r2SCAN+rVV10 gives C₁₄H₈N₆O₄Pb [P2₁2₁2] a cell volume per atom of 9.7 A^3/atom. r2SCAN+rVV10 gives CH6Br3CaP [P1] a cell volume per atom of 18.1 A^3/atom. r2SCAN+U predicts that MoFeO₄F [P4/nmm] has a cell volume per atom of 13.6 A^3/atom. r2SCAN gives AgNb₂ [Fmmm] a cell volume per atom of 17.6 A^3/atom.